Calculated properties

crystal; symmetry; theory; result
La3ScAl8; P3m1; r2SCAN meta-GGA; "colour CIELAB (L*) 83; colour CIELAB (a*) 0.00; colour CIELAB (b*) -1; colour CIELAB (C*) 1"
La2ScIn3; P4/mmm; r2SCAN meta-GGA; volume 27.9 Å³ per atom
LaIrSi; P4/nmm; r2SCAN meta-GGA; mean electron mass 0.52 electron masses
ThCs4Se4; C2/m; r²SCAN+rVV10; "energy above hull 54 meV/atom; cohesive energy 3.85 eV/atom; density 5.15 g/cm³; formation energy with spin-orbit coupling -1.600 eV/atom"